First-principles data

formula; theory; stretched C-H bond length in the TS geometry (bond breaking) [angstrom]; forming H-O bond distance at the TS [angstrom]; magnitude of the TS imaginary frequency with the slab atoms held fixed [cm⁻¹]; net Bader charge on the adsorbate in the activated complex [e]; ΔZPE‡ (forward) [eV]
step from cyclo[C(CHCH)CH(O)CHCHCHCH]* and O* (initial state) to cyclo[C(CHC)CH(O)CHCHCHCH]* and OH* (final state) on the Ru(10-11) facet; rev-vdW-DF2; 1.39; 1.24; 1478; -2.01; -0.12